First-principles data

According to DFT-PBEsol, Mg2S5Zn3 [R3m, no. 160] (+2.25% shear strain between [1-100] and [11-20]) (remark: without LO-TO splitting) has a highest phonon wavenumber at q = 0 (without LO–TO splitting) of 393 cm-1.
According to DFT-PBEsol, NbPd3Ta [Cmcm, no. 63] (on the lattice of TaNbAu3) (remark: without LO-TO splitting) has a highest phonon wavenumber at q = 0 (without LO–TO splitting) of 198 cm-1.
According to DFT-PBEsol, YNiAgZn [R3m] (remark: without LO-TO splitting) has a highest phonon wavenumber at q = 0 (without LO–TO splitting) of 214 cm-1.
At the BEEF-vdW level, MgNi2Al [P4/mmm] (remark: without LO-TO splitting) shows a highest phonon wavenumber at q = 0 (without LO–TO splitting) of 343 cm-1.